Task: estimate the r2SCAN meta-GGA result for YRh2Si2 (I4/mmm).
Answer: mass density 7.17 g/cc, energy relative to the most stable decomposition products -101 meV atom⁻¹, cohesive energy per atom 6.06 eV/atom and DOS at EF 0.44 per eV per atom

Q: What does r2SCAN meta-GGA give for Ti3NbC4 (Pm-3m)?
A: The mass density is 5.66 g/cc, the energy relative to the most stable decomposition products is 2 meV atom⁻¹, the cohesive energy per atom is 7.29 eV/atom and the DOS at EF is 0.23 per eV per atom.

Q: What does r2SCAN meta-GGA give for ZnBe3Te4 (P-43m)?
A: The mass density is 5.19 g/cc, the energy relative to the most stable decomposition products is 17 meV atom⁻¹ and the cohesive energy per atom is 3.22 eV/atom.

Q: What does r2SCAN meta-GGA give for Rh2ZnSi (Fm-3m)?
A: The mass density is 9.71 g/cc, the energy relative to the most stable decomposition products is 38 meV atom⁻¹, the cohesive energy per atom is 4.95 eV/atom and the DOS at EF is 0.32 per eV per atom.

Task: estimate the r2SCAN meta-GGA result for Fe4Si (I4/m).
Answer: mass density 7.19 g/cc, energy relative to the most stable decomposition products 61 meV atom⁻¹, cohesive energy per atom 4.79 eV/atom and DOS at EF 0.47 per eV per atom

Task: estimate the r2SCAN meta-GGA result for Bi2ScO6 (P321).
Answer: mass density 7.68 g/cc, energy relative to the most stable decomposition products 81 meV atom⁻¹, cohesive energy per atom 4.57 eV/atom and DOS at EF 0.22 per eV per atom

Q: What does r2SCAN meta-GGA give for Ti3VC4 (Pm-3m)?
A: The mass density is 5.14 g/cc, the cohesive energy per atom is 7.01 eV/atom and the DOS at EF is 0.288 per eV per atom.

Task: estimate the r2SCAN meta-GGA result for CaNi4P3 (P4/mmm).
Answer: mass density 5.80 g/cc, energy relative to the most stable decomposition products 26 meV atom⁻¹, cohesive energy per atom 4.61 eV/atom and DOS at EF 0.59 per eV per atom

Q: What does r2SCAN meta-GGA give for double perovskite Sr2CdWO6 (P21/c)?
A: The mass density is 6.90 g/cc, the energy relative to the most stable decomposition products is -6 meV atom⁻¹ and the cohesive energy per atom is 5.60 eV/atom.

Q: What does r2SCAN meta-GGA give for InAlN2 (Pna21)?
A: The mass density is 5.54 g/cc, the energy relative to the most stable decomposition products is 14 meV atom⁻¹ and the cohesive energy per atom is 4.74 eV/atom.

Q: What does r2SCAN meta-GGA give for Ca2Pt3O8 (R-3m)?
A: The mass density is 7.67 g/cc, the energy relative to the most stable decomposition products is -19 meV atom⁻¹ and the cohesive energy per atom is 4.92 eV/atom.

Task: estimate the r2SCAN meta-GGA result for Fe2TiGa (Fm-3m).
Answer: mass density 7.19 g/cc, energy relative to the most stable decomposition products 103 meV atom⁻¹, cohesive energy per atom 4.40 eV/atom and DOS at EF 1.41 per eV per atom

Q: What does r2SCAN meta-GGA give for ScZr2In (P4/mmm)?
A: The mass density is 6.33 g/cc, the energy relative to the most stable decomposition products is 40 meV atom⁻¹, the cohesive energy per atom is 4.74 eV/atom and the DOS at EF is 0.89 per eV per atom.

Q: What does r2SCAN meta-GGA give for GaSiO3 (P-31m)?
A: The mass density is 4.24 g/cc, the energy relative to the most stable decomposition products is 59 meV atom⁻¹ and the cohesive energy per atom is 5.67 eV/atom.

Task: estimate the r2SCAN meta-GGA result for Hf2Ti3BN4 (C2/m).
Answer: mass density 8.73 g/cc, energy relative to the most stable decomposition products 87 meV atom⁻¹, cohesive energy per atom 6.88 eV/atom and DOS at EF 0.30 per eV per atom

Task: estimate the r2SCAN meta-GGA result for TiMo3 (Immm).
Answer: mass density 8.93 g/cc, energy relative to the most stable decomposition products 7 meV atom⁻¹, cohesive energy per atom 5.53 eV/atom and DOS at EF 0.63 per eV per atom